DFT results

Task: estimate the PBE0 result for In2TaVO8 (space group Amm2) (remark: doubtful: it includes the strain energy of another functional's geometry).
Answer: excess enthalpy over a mechanical mixture of Cmcm InVO4 and Cmcm InTaO4 9.896 meV per atom